Formula & System & Theory & Remark & Result \\
\hline
amorphous indium-zinc oxide (1:1 In:Zn) & In atom (neighbours O at 2.08, 2.18, 2.22 and 2.24 Å; H at 1.80 Å; nearest metal Zn at 3.00 Å; 1.8 Å from the defect) at an O vacancy holding two H (charge 0; as two H on metals; the missing O was bonded to 2 In and 1 Zn; nearest metals Zn at 1.9 Å, In at 2.0 Å, In at 2.1 Å, In at 3.1 Å and In at 3.4 Å) & r²SCAN & not checked against measurements; a learned potential made the glass; includes a lasting rearrangement of the glass; with the core hole its sign may differ & initial-state indium 1s core-electron binding energy minus its mean value in the film without defects 0.33 eV; initial-state contribution to the In 1s binding energy shift, referenced to the same atom with no defect present 0.31 eV \\
previously adsorbate-free (10$\bar{1}$0) face of GaN loaded with 3.0 HF per square nanometer & 0.99 nm² slab cell & r2SCAN+rVV10 & - & pre-modification mean Bader charge of surface N that becomes bonded to 1 added H -1.59 e; ⟨q$_{Bader}$⟩ after modification, surface N coordinated by 1 added H -1.50 e; pre-modification average N–Ga back-bond distance (bonds that remain unbroken) at surface N sites that bind 1 added H 1.858 Å; average backbond length to Ga after the modification for surface N bound to 1 of the added H (intact backbonds only) 1.939 Å \\
gaseous Mo(C9H14Si)2 (C9H14Si has SMILES C[Si](C)(C)c1ccccc1) & from the crystal with space group P212121, 4 formula units per primitive cell, hypothetical packing copied from the Cr analogue & rev-vdW-DF2 & - & molecular dipole moment 0.18 D; average Mo–C bond length 2.282 Å \\
otherwise H-saturated Si(111) surface & band of the antisymmetric Si-H stretch of SiH3 bonded to Si (2 modes per cell) at the reacting site after the step SiH4(g) → SiH3* + H* (at two neighbouring top atoms (bare Si and bare Si)), 1.2 nm² per periodic cell & PBEsol & not checked against measurements; the product may have lower forms & infrared intensity I$_{⊥}$ (per cell, field perpendicular to the surface plane) 0.1 km/mol \\